Computed values

Task: estimate the rSCAN result for Ag2Ni3Sn2 in C2/m (ε_[010] = -0.75%, uniaxial).
Answer: electronic density of states near the Fermi level (within about 0.2 eV) 0.562 states/eV per atom, total energy per atom referenced to zero strain 0.190 meV per atom and uniaxial stress (tension positive) -0.554 GPa

Task: estimate the DFT (PBEsol) result for W2Re in Fmmm (-1% biaxial strain in the (001) plane).
Answer: electronic density of states near the Fermi level (within about 0.2 eV) 0.742 states/eV per atom, ⟨v_F⟩ 6.920 10⁵ m/s, total energy per atom referenced to zero strain 5.829 meV per atom and average in-plane stress (tensile positive) -6.133 GPa

Q: What does DFT (PBE) give for Zr3N in P6322?
A: The electronic density of states near the Fermi level (within about 0.2 eV) is 0.668 states/eV per atom.

Task: estimate the DFT-LDA result for Zr4AgCu in C2/m (uniaxial strain ∥ [010]: +2.25%, transverse dimensions constant).
Answer: electronic density of states near the Fermi level (within about 0.2 eV) 0.690 states/eV per atom

Task: estimate the DFT (PBE) result for TiWN in P3m1 (+1.5% uniaxial strain along [0001]).
Answer: electronic density of states near the Fermi level (within about 0.2 eV) 0.453 states/eV per atom, ⟨v_F⟩ 5.116 10⁵ m/s, total energy per atom referenced to zero strain 2.824 meV per atom and uniaxial stress (tension positive) 4.825 GPa

Task: estimate the revTPSS result for ordered Sn0.1Ge0.7Si0.2 in R3m.
Answer: electronic density of states near the Fermi level (within about 0.2 eV) 0.054 states/eV per atom

Task: estimate the DFT (PBE) result for a free-standing 2D crystal of ZrSnTe4.
Answer: electronic density of states near the Fermi level (within about 0.2 eV) 0.330 states/eV per atom

Task: estimate the PBEsol+D3(BJ) result for Se in C2/m (remark: doubtful).
Answer: electronic density of states near the Fermi level (within about 0.2 eV) 0.172 states/eV per atom and ⟨v_F⟩ 6.470 10⁵ m/s

Task: estimate the MS2 result for Mg3Sn in Pm-3m.
Answer: electronic density of states near the Fermi level (within about 0.2 eV) 0.403 states/eV per atom

Task: estimate the TPSS result for RhCo in R-3m.
Answer: electronic density of states near the Fermi level (within about 0.2 eV) 1.405 states/eV per atom, ⟨v_F⟩ 3.710 10⁵ m/s, spin polarisation of the electronic states near the Fermi level -28.98 % and maximum local spin moment 1.824 μ_B

Q: What does WC give for CoPd3 in P6_3/mmc (under an applied pressure of 4 GPa)?
A: The electronic density of states near the Fermi level (within about 0.2 eV) is 1.338 states/eV per atom, the spin polarisation of the electronic states near the Fermi level is -72.28 % and the maximum local spin moment is 2.091 μ_B.
In experiments on CoPd3 (phase not stated) at ambient pressure, the ordered moment is 1.92 μB (for Co, neutron diffraction).

Task: estimate the DFT-LDA result for NaSnO3 in P4mm (remark: doubtful: the average over energy may be far from the value at the Fermi level itself, and can even change the other way).
Answer: electronic density of states near the Fermi level (within about 0.2 eV) 0.998 states/eV per atom

Task: estimate the WC result for Pt3Hg in Pm-3m (+1.6% biaxial strain in the (111) plane).
Answer: electronic density of states near the Fermi level (within about 0.2 eV) 0.990 states/eV per atom and ⟨v_F⟩ 3.841 10⁵ m/s

Task: estimate the MS2 result for a free-standing 2D crystal of CoTe2 (under an in-plane biaxial strain of +1%).
Answer: electronic density of states near the Fermi level (within about 0.2 eV) 0.626 states/eV per atom

Task: estimate the DFT (PBE) result for C49 TiSi2 in Cmcm (ε_[010] = -1%, uniaxial).
Answer: electronic density of states near the Fermi level (within about 0.2 eV) 0.273 states/eV per atom, total energy per atom referenced to zero strain 0.957 meV per atom and uniaxial stress (tension positive) -1.753 GPa

Q: What does DFT (PBE) give for C11b WSi2 (ε_[001] = -1%, uniaxial)?
A: The electronic density of states near the Fermi level (within about 0.2 eV) is 0.080 states/eV per atom.